Computed values

| crystal | space group | system | functional | result |
|---|---|---|---|---|
| FePtNi6 | Cmcm | +1.5% biaxial strain in the (010) plane, other dimensions held | DFT-PBE | net magnetic moment 0.90 μB per atom |
| orthorhombic Zn₃Cd₃S₅Se | #25 | at p = 4 GPa | DFT-PBEsol | volume 17.5 Å³ per atom |
| cubic yttrium trifluoride (YF₃) | #221 | input symmetry: R32, No. 155 | RPBE | calculated smallest direct gap 7.628 eV |
| monoclinic HfMoZr₂Si₄ | #6 | - | SCAN | calculated band gap 0.00 eV |
| MoGeSi | Fdd2 | - | BLYP | density of states within about 0.2 eV of the Fermi level 0.294 states/eV per atom |
| NbW3 | Cmmm | - | SevenNet-0 (machine-learned potential) | volume 16.8 Å³ per atom |
| trigonal ZnMgO₂ | #156 | [0001] axis strained by +3.6%, remaining dimensions unchanged | DFT-PBE | mean distance to the nearest neighbour 2.017 Å; shortest distance from Mg to its first shell of neighbours 2.003 Å; longest distance from Mg to its first shell of neighbours 2.036 Å |
| trigonal PtZrS₂Se₂ | #156 | - | DFT (LDA) | volume 20.2 Å³ per atom |